First-principles data

PBE0@PBE run on cotunnite-type calcium hydride finished: calculated E_g (direct) = 5.740 eV
PBE0@PBE run on (100) ordered AlSe0.5S0.5 surface (space group Pmn21, no. 31), 9.4 Å thick layer finished: calculated E_g (direct) = 2.660 eV